When ScLuTe3 [Cmc21] is calculated with r2SCAN+D3(BJ) (remark: doubtful), the electron effective mass is 0.63 m_e.

We ran BEEF-vdW on HfSnPtS6 [P312] and found that its electron effective mass is 1.27 m_e.

We ran LDA on Cs2SrPb2Se2S2 [C2/m] (remark: doubtful) and found that its electron effective mass is 0.33 m_e.

When Ti2Pt2GeSi [R3m] is calculated with LDA, the electron effective mass is 0.53 m_e.

We ran r2SCAN+D3(BJ)-ATM on Zr3As2O3 [Cmcm] and found that its electron effective mass is 0.86 m_e.

When ordered Ge0.7Si0.3 [R3m] is calculated with GGA-PBEsol, the electron effective mass is 0.21 m_e.

We ran r²SCAN on BeZnSi2P4 [I-4] (remark: doubtful) and found that its electron effective mass is 0.32 m_e.

When AlIn3AsSb3 [Pmm2] is calculated with r2SCAN+D4 (remark: doubtful: the gap is so narrow that the bands may be inverted), the electron effective mass is 0.04 m_e.

When Li2LaInO4 [I-42m] is calculated with GAM, the electron effective mass is 0.60 m_e.

When MgCdGe2As4 [I-4] is calculated with GGA-PBEsol (remark: doubtful: the gap is so narrow that the bands may be inverted), the electron effective mass is 0.03 m_e.

We ran GGA-PBEsol on MgHg2Te3 [Cmc21] and found that its electron effective mass is 0.04 m_e.

We ran r2SCAN+D3(BJ)-ATM on MgHg2Zn3Se6 [P3m1] and found that its electron effective mass is 0.09 m_e.

When CsRbTeF6 [P3] is calculated with r2SCAN+SOC (remark: doubtful), the electron effective mass is 4.60 m_e.

We ran GGA-PBEsol on NaGaSnO4 [I-4] and found that its electron effective mass is 0.39 m_e.

We ran r²SCAN on In2SbAsS6 [Pmn21] and found that its electron effective mass is 0.55 m_e.

We ran r²SCAN on CaAgInSe3 [Cm] and found that its electron effective mass is 0.19 m_e.

We ran rSCAN on Al2GeSe [I-42d] and found that its electron effective mass is 0.34 m_e.

We ran rev-vdW-DF2 on Sn6AsP5 [Cm] (remark: doubtful: the gap is so narrow that the bands may be inverted) and found that its electron effective mass is 0.08 m_e.

When MgGa2SnO6 [P-3m1] is calculated with LDA, the electron effective mass is 0.25 m_e.

When K6F4BrCl [C2/m] is calculated with r2SCAN+D3(BJ), the electron effective mass is 0.50 m_e.

We ran r2SCAN+D3(BJ) on AgAuBr4 [C2/c] and found that its electron effective mass is 0.81 m_e.

We ran r²SCAN on Fr2NbSeBr5 [I4mm] and found that its electron effective mass is 1.72 m_e.

We ran GGA-PBEsol on LaMgAsO [P4/nmm] and found that its electron effective mass is 0.37 m_e.

We ran GGA-PBEsol on Sr3CaS4 [P4/mmm] (remark: doubtful) and found that its electron effective mass is 0.40 m_e.

When LaNaOS [P4/nmm] is calculated with BEEF-vdW, the electron effective mass is 0.42 m_e.

When Li2LaYTe4 [P2/m] is calculated with TASK (remark: doubtful), the electron effective mass is 0.45 m_e.

We ran r²SCAN on Ca2MgTeS2 [C2/c] and found that its electron effective mass is 0.44 m_e.

When AlGaSb2O8 [P2] is calculated with r2SCAN+D3(BJ), the electron effective mass is 0.27 m_e.

When Na2MgSiTe4 [I-42m] is calculated with HSE, the electron effective mass is 0.32 m_e.

We ran HLE17 on Mg3GeN3 [R-3] and found that its electron effective mass is 0.83 m_e.

When YLuNi2Sb2 [P-4m2] (1 + 1 superlattice) is calculated with LDA (VWN) (remark: doubtful: the gap is so narrow that the bands may be inverted), the electron effective mass is 0.70 m_e.

We ran LDA on Cs2PoBrCl5 [I4mm] and found that its electron effective mass is 0.59 m_e.